DFT results

With revTPSS, we obtain for intermetallic Zr4InBi (Cmmm, #65) ((100)-plane biaxial strain: +3%) a DOS near E_F (about ±0.2 eV) of 0.715 states/eV per atom.
Calculations on intermetallic TaRu4 (I4/m, #87) with PBEsol yield an E_form of -0.07 eV/atom.
Calculations on SrAu2GeO4 (I222, #23) (-2% [010] uniaxial strain) with HSE06 yield a cell parameter a of 5.728 angstrom, a b-axis lattice constant of 6.485 angstrom, a lattice parameter c of 7.252 angstrom, a density of 7.621 g cm⁻³, an average nearest-neighbor distance ⟨d_NN⟩ of 1.938 angstrom and a minimum first-shell distance around Au of 2.058 angstrom.
Calculations on intermetallic AgAuCu2In8 (I4/mmm, #139) with AM05 yield a DOS near E_F (about ±0.4 eV) of 0.353 states/eV per atom.
Calculations on the lithium iron nitride Li4FeN2 (Immm, #71) with HSE06 (remark: doubtful: this method may have relaxed the cell to another structure than the given one) yield a theoretical band gap of 0.00 eV.
Calculations on the vanadium tungsten germanide VWGe (P4/nmm, #129) with r²SCAN yield an atomic volume of 15.3 A^3/atom.
Calculations on ZrAg3 (Pm-3m) (on the lattice of VAg3) with PBEsol yield a compression modulus of 189 GPa.
With LAK, we obtain for Zr2IrRh3 (R-3m) a DOS near E_F (about ±0.2 eV) of 0.966 states/eV per atom.